{"compound": "In4AlPAs4", "space_group": "Cm", "system": "neutral In vacancy (site 1 of 4), 30-atom cell", "method": "LAK", "theoretical largest energy gap near the Fermi level [eV]": 1.044, "theoretical HOMO-LUMO energy gap ΔEHL [eV]": 0.000}
{"compound": "Hg2PBr", "space_group": "R3m", "system": "sheet, 3 layers", "method": "LDA", "remark": "doubtful", "work function φ [eV]": 4.15}
{"compound": "MoSeTe", "space_group": "P63mc", "system": "sheet, 1 layer", "method": "HSEsol", "remark": "doubtful", "IP [eV]": 5.97}
{"compound": "NiAl₅", "space_group": "P2/m", "method": "GGA-PBEsol", "DOS within ~0.2 eV of EF [states/eV per atom]": 0.377}